{"compound": "Ge₂Si", "space_group": "P2₁", "system": "neutral Si vacancy defect (v_Si) (site 1 of 2), supercell of 24 atoms, under silicon-rich conditions", "method": "DFT-PBEsol", "ΔE_f [eV]": 2.14}
{"compound": "CaPt₆B₂(101̄1) surface", "space_group": "P6/mmm", "system": "film thickness 7.2 Å", "method": "DFT (r2SCAN)", "electronic DOS in a window of about ±0.2 eV centered on the Fermi energy [states/eV per atom]": 0.569}
{"compound": "Ba₂LaYSe₄", "space_group": "P2/m", "system": "neutral Y antisite on the Ba site (Y_Ba) (site 1 of 2), 32-atom supercell, elemental reference states", "method": "PET-MAD-S 1.6 (machine-learned potential)", "ΔE_f [eV]": 1.59}
{"compound": "FePt₃Cu₄", "space_group": "P1̄", "method": "DFT (r2SCAN)", "theoretical band gap [eV]": 0.00}